First-principles data

According to PBE0-D3(BJ)/SMD//B3LYP-D4, Si-H bond scission in Si(SiH3)2(OH)-H by F⁻ and NH4⁺ in aqueous solution (model of silicon) (3 further explicit waters, etchant at 1 mol/L, its parts already together, associative path) (remark: this method missed its lab check) has a Gibbs energy of the reactant complex relative to the separated reactants (25 °C) of 12.5 kJ/mol, a Gibbs energy of the first transition state relative to the separated reactants (Si-F forms, 25 °C) of 43.7 kJ/mol, a Gibbs energy of the intermediate relative to the separated reactants (adduct, 25 °C) of 37.7 kJ/mol, a Gibbs energy of the second transition state relative to the separated reactants (Si-H breaks and H transfer, 25 °C) of 64.1 kJ/mol and a Gibbs energy of the product complex relative to the separated reactants (25 °C) of -42.2 kJ/mol. According to r2SCAN-D4/SMD//B3LYP-D4, combined attack by H3PO4(aq) and H3O⁺(aq) on the SiON model cluster Si(OSiH3)2(NH2)-NHSiH3 with rupture of the Si–N bond (3 further explicit waters, etchant at 1 mol/L, its parts already together, associative path) (remark: this method missed its lab check) has a Gibbs energy of the reactant complex relative to the separated reactants (25 °C) of -12.3 kJ/mol, a Gibbs energy of the first transition state relative to the separated reactants (Si-O forms, 25 °C) of 1.6 kJ/mol, a Gibbs energy of the first intermediate relative to the separated reactants (adduct, 25 °C) of -16.0 kJ/mol, a Gibbs energy of the second transition state relative to the separated reactants (H transfer, 25 °C) of -14.7 kJ/mol, a Gibbs energy of the second intermediate relative to the separated reactants (adduct, 25 °C) of -38.8 kJ/mol and a Gibbs energy of the third transition state relative to the separated reactants (Si-N breaks, 25 °C) of -17.4 kJ/mol. According to r2SCAN-D4/SMD//B3LYP-D4, the aqueous cleavage of the Ge-O bond of GeH(GeH3)2-OH (a cluster model of germanium) by OH⁻ (3 further explicit waters, etchant at 1 mol/L, associative path) (remark: this method missed its lab check) has a Gibbs energy of the reactant complex relative to the separated reactants (25 °C) of 7.6 kJ/mol, a Gibbs energy of the first transition state relative to the separated reactants (Ge-O forms and H transfer, 25 °C) of 32.8 kJ/mol, a Gibbs energy of the intermediate relative to the separated reactants (adduct, 25 °C) of 31.3 kJ/mol, a Gibbs energy of the second transition state relative to the separated reactants (Ge-O breaks and H transfer, 25 °C) of 31.5 kJ/mol and a Gibbs energy of the product complex relative to the separated reactants (25 °C) of 9.2 kJ/mol. At the ωB97M-V/C-PCM//B3LYP-D4 level, the reaction Si(SiH3)2(OH)-SiH3 + NH3 (Si-Si cleavage, aqueous, Si cluster model) (3 further explicit waters, etchant at 1 mol/L, associative path) (remark: this method missed its lab check) shows a Gibbs energy of the reactant complex relative to the separated reactants (25 °C) of 21.4 kJ/mol, a Gibbs energy of the first intermediate relative to the separated reactants (adduct, 25 °C) of 57.8 kJ/mol, a Gibbs energy of the second intermediate relative to the separated reactants (with the bond broken and a new group on the center, 25 °C) of 110.9 kJ/mol, a Gibbs energy of the third transition state relative to the separated reactants (H transfer, 25 °C) of 113.5 kJ/mol and a Gibbs energy of the product complex relative to the separated reactants (25 °C) of -32.1 kJ/mol. At the ωB97M-V/C-PCM//B3LYP-D4 level, the aqueous cleavage of the Si-N bond of Si(OSi(OH)3)(OH)2-NHSiH3 (a cluster model of nitride with silica on it) by H2PO4⁻ (3 further explicit waters, etchant at 1 mol/L, associative path) (remark: this method missed its lab check) shows a Gibbs energy of the reactant complex relative to the separated reactants (25 °C) of -19.9 kJ/mol, a Gibbs energy of the first transition state relative to the separated reactants (Si-O forms, 25 °C) of 36.3 kJ/mol, a Gibbs energy of the intermediate relative to the separated reactants (adduct, 25 °C) of -17.4 kJ/mol, a Gibbs energy of the second transition state relative to the separated reactants (Si-N breaks, 25 °C) of -8.5 kJ/mol and a Gibbs energy of the product complex relative to the separated reactants (25 °C) of -52.0 kJ/mol. According to LC-ωPBE-D3(BJ)/SMD//B3LYP-D4, the aqueous cleavage of the Si-O bond of Si(CF3)(OH)2-OSiH3 (a cluster model of a low-k film or a silane's monolayer) by acid hydrolysis with H3O⁺ (3 further explicit waters, etchant at 1 mol/L, associative path) (remark: this method missed its lab check; probably too high, as the hydronium must stay beside the bond) has a Gibbs energy of the reactant complex relative to the separated reactants (25 °C) of 36.7 kJ/mol, a Gibbs energy of the first transition state relative to the separated reactants (Si-O forms, 25 °C) of 61.2 kJ/mol, a Gibbs energy of the first intermediate relative to the separated reactants (adduct, 25 °C) of 55.3 kJ/mol, a Gibbs energy of the second transition state relative to the separated reactants (H transfer, 25 °C) of 75.7 kJ/mol, a Gibbs energy of the second intermediate relative to the separated reactants (adduct, 25 °C) of 78.8 kJ/mol and a Gibbs energy of the third transition state relative to the separated reactants (Si-O breaks and H transfer, 25 °C) of 87.1 kJ/mol. At the r2SCAN-D4/SMD//B3LYP-D4 level, the aqueous Si-O bond cleavage of Si(OH)F2-OH by HF plus HCl (3 further explicit waters, etchant at 1 mol/L, its parts already together, associative path) (remark: this method missed its lab check) shows a Gibbs energy of the reactant complex relative to the separated reactants (25 °C) of 11.1 kJ/mol, a Gibbs energy of the first transition state relative to the separated reactants (Si-F forms and H transfer, 25 °C) of 37.4 kJ/mol, a Gibbs energy of the first intermediate relative to the separated reactants (adduct, 25 °C) of 12.0 kJ/mol, a Gibbs energy of the second transition state relative to the separated reactants (H transfer, 25 °C) of 23.0 kJ/mol, a Gibbs energy of the second intermediate relative to the separated reactants (adduct, 25 °C) of 6.3 kJ/mol and a Gibbs energy of the third transition state relative to the separated reactants (Si-O breaks, 25 °C) of 20.2 kJ/mol. At the ωB97M-V/C-PCM//B3LYP-D4 level, the cleavage of the Si–N bond in the silicon nitride model cluster Si(NH2)2(OH)-N(SiH3)2 by aqueous HF2⁻ in the presence of NH4⁺ (3 further explicit waters, etchant at 1 mol/L, its parts already together, associative path) (remark: this method missed its lab check) shows a Gibbs energy of the reactant complex relative to the separated reactants (25 °C) of 20.8 kJ/mol, a Gibbs energy of the first transition state relative to the separated reactants (Si-F forms, 25 °C) of 40.5 kJ/mol, a Gibbs energy of the first intermediate relative to the separated reactants (adduct, 25 °C) of -10.6 kJ/mol, a Gibbs energy of the second transition state relative to the separated reactants (2 H transfers, 25 °C) of 33.0 kJ/mol, a Gibbs energy of the second intermediate relative to the separated reactants (adduct, 25 °C) of -5.2 kJ/mol and a Gibbs energy of the third transition state relative to the separated reactants (Si-F forms, 25 °C) of 24.2 kJ/mol. According to LC-ωPBE-D3(BJ)/SMD//B3LYP-D4, the aqueous cleavage of the Si-Ge bond of Si(OH)-Ge at a corner of a ten-atom cage cut from silicon and capped with H, as on a (111) face, with Si elsewhere (a cluster model of SiGe) by F⁻ (3 further explicit waters, etchant at 1 mol/L, associative path) (remark: this method missed its lab check) has a Gibbs energy of the reactant complex relative to the separated reactants (25 °C) of 22.5 kJ/mol, a Gibbs energy of the first transition state relative to the separated reactants (Si-F forms, 25 °C) of 50.6 kJ/mol, a Gibbs energy of the first intermediate relative to the separated reactants (adduct, 25 °C) of 49.7 kJ/mol, a Gibbs energy of the second intermediate relative to the separated reactants (with the bond broken and a new group on the center, 25 °C) of 49.4 kJ/mol, a Gibbs energy of the third transition state relative to the separated reactants (H transfer, 25 °C) of 80.0 kJ/mol and a Gibbs energy of the product complex relative to the separated reactants (25 °C) of -7.7 kJ/mol. According to PBE0-D3(BJ)/SMD//B3LYP-D4, the breaking of the Si-C bond by H2O attack on Si(OH)3-CH3 (a molecular model of low-k organosilicate) in aqueous media (2 further explicit waters, in pure water, direct path with no adduct) (remark: this method missed its lab check) has a Gibbs energy of the reactant complex relative to the separated reactants (25 °C) of 8.8 kJ/mol, a Gibbs energy of the transition state relative to the separated reactants (Si-O forms, Si-C breaks and 3 H transfers, 25 °C) of 207.1 kJ/mol and a Gibbs energy of the product complex relative to the separated reactants (25 °C) of -71.7 kJ/mol. At the ωB97M-V/SMD//B3LYP-D4 level, Al–N bond cleavage in AlF2(H2O)-NHAl(OH)2(H2O) (a cluster model of AlN) by HF together with H3O⁺ in aqueous solution (3 further explicit waters, etchant at 1 mol/L, its parts already together, a path on which the metal first binds the new group) (remark: this method missed its lab check; includes the metal's uptake of water; the metal may hold too few waters; forms with a further bridge, which can be much lower, were left out) shows a Gibbs energy of the reactant complex relative to the separated reactants (25 °C) of -57.3 kJ/mol, a Gibbs energy of the first transition state relative to the separated reactants (Al-F forms and H transfer, 25 °C) of -51.1 kJ/mol, a Gibbs energy of the intermediate relative to the separated reactants (with the bond whole and a new group other than water on the metal, 25 °C) of -86.0 kJ/mol, a Gibbs energy of the second transition state relative to the separated reactants (Al-N breaks, 25 °C) of -37.1 kJ/mol and a Gibbs energy of the product complex relative to the separated reactants (25 °C) of -142.8 kJ/mol. At the r2SCAN-D4/SMD//B3LYP-D4 level, the aqueous cleavage of the Zn-O bond of Zn(OH)(H2O)2-OZn(OH)(H2O)2 (a cluster model of an oxide of In, Ga, Zn or Sn, such as IGZO or ITO) by HO2⁻ (keeping its O-O bond) (3 further explicit waters, etchant at 1 mol/L, a path on which the metal first binds the new group) (remark: this method missed its lab check; includes the metal's uptake of water; the metal may hold too few waters; forms with a further bridge, which can be much lower, were left out) shows a Gibbs energy of the reactant complex relative to the separated reactants (25 °C) of -42.3 kJ/mol. According to ωB97M-V/SMD//B3LYP-D4, neutral aqueous hydrolysis of Sn(OH)3–OSn(OH)3 (a cluster mimicking SnO2) at the Sn–O bond (6 further explicit waters, in pure water, hydrolysis) (remark: this method missed its lab check; a structure keeps a stray imaginary mode; includes the metal's uptake of water; the metal may hold too few waters; forms with a further bridge, which can be much lower, were left out) has a Gibbs energy of the reactant complex relative to the separated reactants (25 °C) of -119.7 kJ/mol. At the PBE0-D3(BJ)/SMD//B3LYP-D4 level, rupture of the Al–O bond of Al(OH)2(H2O)-OAl(OH)2(H2O) (a molecular model of Al2O3) on attack by acetic acid in water (3 further explicit waters, etchant at 1 mol/L, a path on which the metal first binds the new group) (remark: this method missed its lab check; includes the metal's uptake of water; the metal may hold too few waters; forms with a further bridge, which can be much lower, were left out) shows a Gibbs energy of the reactant complex relative to the separated reactants (25 °C) of -21.3 kJ/mol, a Gibbs energy of the first transition state relative to the separated reactants (Al-O forms, 25 °C) of 4.7 kJ/mol and a Gibbs energy of the product complex relative to the separated reactants (25 °C) of -22.4 kJ/mol. According to LC-ωPBE-D3(BJ)/SMD//B3LYP-D4, the aqueous cleavage of the Ge-N bond of GeF3-NH2 (a cluster model of the oxidised surface of a nitride of Ge) by H2O2 (keeping its O-O bond) (3 further explicit waters, etchant at 1 mol/L, associative path) (remark: this method missed its lab check) has a Gibbs energy of the reactant complex relative to the separated reactants (25 °C) of 33.6 kJ/mol, a Gibbs energy of the first intermediate relative to the separated reactants (adduct, 25 °C) of 8.0 kJ/mol, a Gibbs energy of the second transition state relative to the separated reactants (H transfer, 25 °C) of 8.3 kJ/mol, a Gibbs energy of the second intermediate relative to the separated reactants (adduct, 25 °C) of 0.4 kJ/mol, a Gibbs energy of the third intermediate relative to the separated reactants (adduct, 25 °C) of -35.5 kJ/mol and a Gibbs energy of the fourth transition state relative to the separated reactants (Ge-O forms, 25 °C) of -25.1 kJ/mol. According to ωB97M-V/C-PCM//B3LYP-D4, the aqueous cleavage of the Si-O bond of the silicon oxynitride cluster model Si(NH2)2(OH)-OSiH3 by HF2⁻ with NH4⁺ (3 further explicit waters, etchant at 1 mol/L, its parts already together, associative path) (remark: this method missed its lab check) has a Gibbs energy of the reactant complex relative to the separated reactants (25 °C) of 14.3 kJ/mol, a Gibbs energy of the first transition state relative to the separated reactants (Si-F forms, 25 °C) of 41.5 kJ/mol, a Gibbs energy of the first intermediate relative to the separated reactants (adduct, 25 °C) of -25.3 kJ/mol, a Gibbs energy of the second transition state relative to the separated reactants (H transfer, 25 °C) of 14.4 kJ/mol, a Gibbs energy of the second intermediate relative to the separated reactants (adduct, 25 °C) of -17.7 kJ/mol and a Gibbs energy of the third transition state relative to the separated reactants (Si-F forms, 25 °C) of 1.2 kJ/mol. At the r2SCAN-D4/SMD//B3LYP-D4 level, the aqueous cleavage of the Si-Sn bond of SiH2(OH)-SnH3 (a cluster model of SiGeSn) by F⁻ (3 further explicit waters, etchant at 1 mol/L, associative path) (remark: this method missed its lab check) shows a Gibbs energy of the reactant complex relative to the separated reactants (25 °C) of 16.2 kJ/mol, a Gibbs energy of the first intermediate relative to the separated reactants (adduct, 25 °C) of 27.8 kJ/mol, a Gibbs energy of the second intermediate relative to the separated reactants (with the bond broken and a new group on the center, 25 °C) of -22.7 kJ/mol, a Gibbs energy of the third transition state relative to the separated reactants (H transfer, 25 °C) of 1.2 kJ/mol and a Gibbs energy of the product complex relative to the separated reactants (25 °C) of -49.3 kJ/mol. At the r2SCAN-D4/SMD//B3LYP-D4 level, the aqueous cleavage of the Si-N bond of Si(CH3)(NH2)2-NHSiH3 (a cluster model of SiCN) by HF with HCl (3 further explicit waters, etchant at 1 mol/L, its parts already together, associative path) (remark: this method missed its lab check) shows a Gibbs energy of the reactant complex relative to the separated reactants (25 °C) of -38.2 kJ/mol, a Gibbs energy of the first transition state relative to the separated reactants (Si-F forms, 25 °C) of -21.3 kJ/mol, a Gibbs energy of the first intermediate relative to the separated reactants (adduct, 25 °C) of -99.4 kJ/mol, a Gibbs energy of the second intermediate relative to the separated reactants (adduct, 25 °C) of -53.2 kJ/mol, a Gibbs energy of the third intermediate relative to the separated reactants (adduct, 25 °C) of -80.5 kJ/mol and a Gibbs energy of the product complex relative to the separated reactants (25 °C) of -141.8 kJ/mol. According to ωB97M-V/SMD//B3LYP-D4, Hf–O bond cleavage in HfF3-OHf(OH)3 (a cluster model of HfO2) by HF2⁻ in aqueous solution (3 further explicit waters, etchant at 1 mol/L, a path on which the metal first binds the new group) (remark: this method missed its lab check; includes the metal's uptake of water; the metal may hold too few waters; forms with a further bridge, which can be much lower, were left out) has a Gibbs energy of the reactant complex relative to the separated reactants (25 °C) of -105.9 kJ/mol, a Gibbs energy of the first transition state relative to the separated reactants (Hf-F forms and H transfer, 25 °C) of -86.0 kJ/mol, a Gibbs energy of the first intermediate relative to the separated reactants (with the bond whole and a new group other than water on the metal, 25 °C) of -185.5 kJ/mol, a Gibbs energy of the second transition state relative to the separated reactants (Hf-F forms and H transfer, 25 °C) of -144.2 kJ/mol, a Gibbs energy of the second intermediate relative to the separated reactants (with the bond whole and a new group other than water on the metal, 25 °C) of -213.0 kJ/mol and a Gibbs energy of the third transition state relative to the separated reactants (Hf-O breaks, 25 °C) of -156.7 kJ/mol. According to ωB97M-V/C-PCM//B3LYP-D4, the scission by aqueous OH⁻ of the Hf–N bond in a Hf(OH)3-NH2 cluster modeling the oxidized surface of hafnium nitride (3 further explicit waters, etchant at 1 mol/L, hydrolysis) (remark: this method missed its lab check; includes the metal's uptake of water; the metal may hold too few waters) has a Gibbs energy of the reactant complex relative to the separated reactants (25 °C) of -169.1 kJ/mol, a Gibbs energy of the transition state relative to the separated reactants (Hf-N breaks, 25 °C) of -118.8 kJ/mol and a Gibbs energy of the product complex relative to the separated reactants (25 °C) of -154.5 kJ/mol. According to r2SCAN-D4/SMD//B3LYP-D4, Ga–O bond cleavage by F⁻ in the gallium silicate cluster model Ga(OH)2(H2O)-OSi(OH)3 in aqueous solution (3 further explicit waters, etchant at 1 mol/L, a path on which the metal first binds the new group) (remark: this method missed its lab check; includes the metal's uptake of water; the metal may hold too few waters; forms with a further bridge, which can be much lower, were left out) has a Gibbs energy of the reactant complex relative to the separated reactants (25 °C) of -30.6 kJ/mol, a Gibbs energy of the intermediate relative to the separated reactants (with the bond whole and a new group other than water on the metal, 25 °C) of -40.5 kJ/mol and a Gibbs energy of the second transition state relative to the separated reactants (Ga-O breaks and 2 H transfers, 25 °C) of -2.2 kJ/mol. At the DLPNO-CCSD(T)/CBS//B3LYP-D4 plus ωB97M-V/SMD solvation level, the Si-O bond cleavage of Si(OH)3-OH by aqueous OH⁻ (no further explicit waters, etchant at 1 mol/L, associative path) (remark: this method missed its lab check; with so few waters the separated reactants lie too high, so the etchant seems too reactive) shows a Gibbs energy of the reactant complex relative to the separated reactants (25 °C) of -53.2 kJ/mol, a Gibbs energy of the first transition state relative to the separated reactants (Si-O forms, 25 °C) of 5.3 kJ/mol, a Gibbs energy of the intermediate relative to the separated reactants (adduct, 25 °C) of -36.9 kJ/mol, a Gibbs energy of the second transition state relative to the separated reactants (Si-O breaks, 25 °C) of 4.4 kJ/mol and a Gibbs energy of the product complex relative to the separated reactants (25 °C) of -54.0 kJ/mol. According to r2SCAN-D4/SMD//B3LYP-D4, Si-O bond breaking by F⁻(aq) in SiO2 modeled as a Si(OSiH3)(OH)2-OSiH3 cluster (2 further explicit waters, etchant at 1 mol/L, associative path) (remark: this method missed its lab check) has a Gibbs energy of the reactant complex relative to the separated reactants (25 °C) of -3.9 kJ/mol, a Gibbs energy of the first transition state relative to the separated reactants (Si-F forms, 25 °C) of 13.6 kJ/mol, a Gibbs energy of the intermediate relative to the separated reactants (adduct, 25 °C) of 7.2 kJ/mol, a Gibbs energy of the second transition state relative to the separated reactants (Si-O breaks, 25 °C) of 40.3 kJ/mol and a Gibbs energy of the product complex relative to the separated reactants (25 °C) of 9.7 kJ/mol. At the r2SCAN-D4/SMD//B3LYP-D4 level, the oxidation of the Ge–Si bond in Ge(SiH3)2(OH)-SiH3 (a cluster model of SiGe) by aqueous H2O2 in the presence of F⁻ (3 further explicit waters, etchant at 1 mol/L, its parts already together, multistep oxidation) (remark: this method missed its lab check) shows a Gibbs energy of the reactant complex relative to the separated reactants (25 °C) of 4.4 kJ/mol, a Gibbs energy of the first transition state relative to the separated reactants (Si-F forms, 25 °C) of 44.7 kJ/mol, a Gibbs energy of the first intermediate relative to the separated reactants (with the bond whole, 25 °C) of 13.6 kJ/mol, a Gibbs energy of the second intermediate relative to the separated reactants (with the bond broken and nothing in its place, 25 °C) of 23.0 kJ/mol, a Gibbs energy of the third intermediate relative to the separated reactants (with the bond broken and nothing in its place, 25 °C) of 12.7 kJ/mol and a Gibbs energy of the fourth transition state relative to the separated reactants (Si-F breaks, 25 °C) of 55.0 kJ/mol. At the r2SCAN-D4/SMD//B3LYP-D4 level, the aqueous oxidation of the Ge-Ge bond of Ge(OGeH3)3-GeH3 (a cluster model of germanium under its native oxide) by peracetic acid (3 further explicit waters, etchant at 1 mol/L, multistep oxidation) (remark: this method missed its lab check) shows a Gibbs energy of the reactant complex relative to the separated reactants (25 °C) of 13.7 kJ/mol, a Gibbs energy of the intermediate relative to the separated reactants (adduct, 25 °C) of 30.2 kJ/mol, a Gibbs energy of the second transition state relative to the separated reactants (Ge-O forms, Ge-Ge breaks, O-O breaks and 2 H transfers, 25 °C) of 55.9 kJ/mol and a Gibbs energy of the product complex relative to the separated reactants (25 °C) of -343.6 kJ/mol. At the ωB97M-V/C-PCM//B3LYP-D4 level, aqueous H2O2 oxidizing the Si-Si bond of the silicon model cluster SiH3-SiH3 (no further explicit waters, etchant at 1 mol/L, one-step oxidation) (remark: this method missed its lab check) shows a Gibbs energy of the reactant complex relative to the separated reactants (25 °C) of 27.5 kJ/mol, a Gibbs energy of the transition state relative to the separated reactants (2 Si-O bonds form, Si-Si breaks and O-O breaks, 25 °C) of 170.6 kJ/mol and a Gibbs energy of the product complex relative to the separated reactants (25 °C) of -491.2 kJ/mol. According to ωB97M-V/C-PCM//B3LYP-D4, the aqueous cleavage of the Si-O bond of Si(CH3)3-OH (a cluster model of a low-k organosilicate) by OH⁻ (3 further explicit waters, etchant at 1 mol/L, associative path) (remark: this method missed its lab check) has a Gibbs energy of the reactant complex relative to the separated reactants (25 °C) of 6.2 kJ/mol, a Gibbs energy of the first transition state relative to the separated reactants (Si-O forms, 25 °C) of 71.7 kJ/mol, a Gibbs energy of the intermediate relative to the separated reactants (adduct, 25 °C) of 63.9 kJ/mol, a Gibbs energy of the second transition state relative to the separated reactants (Si-O breaks, 25 °C) of 74.8 kJ/mol and a Gibbs energy of the product complex relative to the separated reactants (25 °C) of 6.3 kJ/mol. According to PBE0-D3(BJ)/SMD//B3LYP-D4, the breaking of the Si-O bond in a cluster model of SiO2, Si(OH)2F-OSiH3, on reaction with H3PO4 in the aqueous phase (no further explicit waters, etchant at 1 mol/L, associative path) (remark: this method missed its lab check) has a Gibbs energy of the reactant complex relative to the separated reactants (25 °C) of 7.7 kJ/mol, a Gibbs energy of the first transition state relative to the separated reactants (Si-O forms, 25 °C) of 38.9 kJ/mol, a Gibbs energy of the first intermediate relative to the separated reactants (adduct, 25 °C) of 32.3 kJ/mol, a Gibbs energy of the second transition state relative to the separated reactants (H transfer, 25 °C) of 56.4 kJ/mol, a Gibbs energy of the second intermediate relative to the separated reactants (adduct, 25 °C) of 54.7 kJ/mol and a Gibbs energy of the third transition state relative to the separated reactants (Si-O breaks, 25 °C) of 56.2 kJ/mol. According to PBE0-D3(BJ)/SMD//B3LYP-D4, Si-N bond breaking by F⁻(aq) in SiCN modeled as a Si(OH)3-N(CH3)SiH3 cluster (3 further explicit waters, etchant at 1 mol/L, associative path) (remark: this method missed its lab check) has a Gibbs energy of the reactant complex relative to the separated reactants (25 °C) of 11.8 kJ/mol, a Gibbs energy of the first transition state relative to the separated reactants (Si-F forms, 25 °C) of 53.4 kJ/mol, a Gibbs energy of the first intermediate relative to the separated reactants (adduct, 25 °C) of 38.0 kJ/mol, a Gibbs energy of the second transition state relative to the separated reactants (H transfer, 25 °C) of 61.7 kJ/mol, a Gibbs energy of the second intermediate relative to the separated reactants (adduct, 25 °C) of 52.6 kJ/mol and a Gibbs energy of the third transition state relative to the separated reactants (H transfer, 25 °C) of 54.8 kJ/mol. At the r2SCAN-D4/SMD//B3LYP-D4 level, rupture of the silicon–oxygen bond of the low-k organosilicate model compound Si(CH3)2(OH)-OSi(OH)3 by the H2PO4⁻ anion in an aqueous medium (3 further explicit waters, etchant at 1 mol/L, associative path) (remark: this method missed its lab check) shows a Gibbs energy of the reactant complex relative to the separated reactants (25 °C) of -20.1 kJ/mol, a Gibbs energy of the first intermediate relative to the separated reactants (adduct, 25 °C) of 77.2 kJ/mol, a Gibbs energy of the second transition state relative to the separated reactants (H transfer, 25 °C) of 82.9 kJ/mol, a Gibbs energy of the second intermediate relative to the separated reactants (adduct, 25 °C) of 68.8 kJ/mol, a Gibbs energy of the third transition state relative to the separated reactants (Si-O breaks and 2 H transfers, 25 °C) of 75.9 kJ/mol and a Gibbs energy of the product complex relative to the separated reactants (25 °C) of -8.6 kJ/mol. At the ωB97M-V/SMD//B3LYP-D4 level, Ge–O bond cleavage in GeH(SiH3)2-OH (a cluster model of SiGe) by HF together with H3O⁺ in aqueous solution (3 further explicit waters, etchant at 1 mol/L, its parts already together, associative path) (remark: this method missed its lab check; a structure keeps a stray imaginary mode) shows a Gibbs energy of the reactant complex relative to the separated reactants (25 °C) of 2.4 kJ/mol. At the r2SCAN-D4/SMD//B3LYP-D4 level, the breaking of the Si-O bond by H2O attack on Si(CH3)3-OH (a molecular model of low-k organosilicate) in aqueous media (3 further explicit waters, in pure water, direct path with no adduct) (remark: this method missed its lab check) shows a Gibbs energy of the reactant complex relative to the separated reactants (25 °C) of 13.1 kJ/mol, a Gibbs energy of the transition state relative to the separated reactants (Si-O forms, Si-O breaks and 4 H transfers, 25 °C) of 144.3 kJ/mol and a Gibbs energy of the product complex relative to the separated reactants (25 °C) of 11.6 kJ/mol.